1. a 6-layer stack of H-MoTe2 in AbA BcB CaC AbA BcB CaC stacking, sites lettered from the bottom, anions in capitals: r²SCAN+rVV10 Δz between the facing atomic planes of layers 1 and 2 (bottom layer = 1) 3.567 Å, Δz between the facing atomic planes of layers 2 and 3 (bottom layer = 1) 3.559 Å, Δz between the facing atomic planes of layers 3 and 4 (bottom layer = 1) 3.558 Å, Δz between the facing atomic planes of layers 4 and 5 (bottom layer = 1) 3.560 Å, Δz between the facing atomic planes of layers 5 and 6 (bottom layer = 1) 3.569 Å